6H-CdI2 (P-3m1): calculated and measured properties

Lattice constant c
- calculated, PBE+D3(BJ): 20.5 Å
- measured: 20.52 Å (P-3m1 polytype with c = 20.52 A)

Lattice constant a
- calculated, PBE+D3(BJ): 4.241 Å
- measured: 4.24 Å (P-3m1 polytype with c = 20.52 A)